We ran DFT (r2SCAN) on PbSb2O6-type NiSb2O6 and found that its mean atomic volume is 11.4 Å³/atom.
When PbSn4MgSe6 (P2/m) is calculated with DFT (PBEsol), the mean atomic volume is 25.9 Å³/atom.
We ran LAK on SrWO4 (I41/amd) and found that its mean atomic volume is 17.1 Å³/atom.
We ran DFT (PBEsol) on rhombohedral BaCa2Zn2CdIn (R3m) and found that its mean atomic volume is 28.7 Å³/atom.